Computed values

At the HSE06 hybrid DFT level, a regular Hf atom (as a self-trapping site) near the interface of HfO2/SiO2 on Si(001) (model 2) (5.0 Å into the amorphous HfO2 from interface 2, the first interface of SiO2 with HfO2, at a site bonded to 6 O, Fermi level at the VBM of Si) (remark: one site in one model; not checked against measurements) shows a formation energy from the neutral site as built (charge 0) of 0.00 eV. At the r²SCAN+rVV10 level, the ligand transfer F* + WCl6 → Cl* + WFCl5, which hands Cl to a top Si atom (originally bonded to 3 O and 1 F) on low-cristobalite SiO₂(101) with 4.9 F per nm² (surface area of 1.63 nm² per cell) shows a zero-point correction to the activation barrier (from the adsorbed state) of 0.00 eV, a zero-point correction to the transition-state energy (relative to the separated reactants) of 0.01 eV, a zero-point correction to the adsorption energy before reaction of 0.01 eV and a zero-point correction to the reaction energy (from the separated reactants to the separated products) of -0.01 eV. According to r2SCAN meta-GGA, an additional He atom in a-Ti₃₅Si₂₂N₄₃ (in one cell, at the most stable site, with nearby atoms N 2.35, Ti 2.42, N 2.45, N 2.46, Si 2.57, N 2.61, Ti 3.02, Ti 3.07 Å away) (remark: a most stable site has a host atom moved to another place, and a lower one may have been missed; a learned potential made the glass) has a Bader charge of He of -0.05 e, a rough partial volume of He of 1.8 Å³ and a largest displacement of a host atom (one of N) of 1.54 Å. At the transition-state theory on r²SCAN+rVV10 with RPBE's prefactor level, a single Ni adatom on a 3% biaxially stretched Ni(111) surface (remark: not checked against measurements) shows a rate per path of hopping in the easiest direction (25 °C) of 7.4e+10 s⁻¹.